First-principles data

| compound | symmetry | theory | remark | result |
|---|---|---|---|---|
| CaPdAgSn intermetallic | F$\bar{4}$3m | DFT-r2SCAN | metallic, and in good metals electrons carry most of the heat | K/G 3.90; longitudinal speed of sound 3.70 km/s; transverse acoustic velocity 1.62 km/s; average speed of sound 1.82 km/s; Debye temperature θ$_D$ 200 K; κ$_{ph}$,min 0.52 W/(m·K) |
| KNa(BH4)2 | R-3m | DFT-r2SCAN | - | Na quadrupolar coupling constant C$_Q$ (absolute value) 0.088 MHz; Na NQR frequency ν$_{NQR}$ (highest line) 0.044 MHz; B-site V$_{zz}$ -0.24 ×10²¹ V/m²; asymmetry parameter of the electric field gradient at B 0.00; B quadrupolar coupling constant C$_Q$ (absolute value) 0.238 MHz; B NQR frequency ν$_{NQR}$ (highest line) 0.119 MHz |
| Ca2Pd3PtGa4 | P-4m2 | DFT-r2SCAN | - | unscreened Drude plasma energy 4.66 eV; lowest of the three principal unscreened plasma energies 4.15 eV; lowest volume plasmon energy E$_p$ 12.73 eV; −ε$_1$/ε$_2$ at 633 nm 1.2; α$_s$ (opaque sample) 28 %; visible light transmission (VLT) through a 10 nm film 37 % |
| yttrium uranium fluoride (YUF$_6$) | Fm$\bar{3}$m | r²SCAN+U | - | distance to the convex hull 154 meV/atom; crystal density 3.99 g cm⁻³ |